ScGaP2O8 (P-4) by SevenNet-l3i5 (machine-learned potential) (remark: doubtful: the cell and its end members may not have kept one structure) => mixing energy relative to ScPO4 and GaPO4 in the I-4 structure 12.85 meV/atom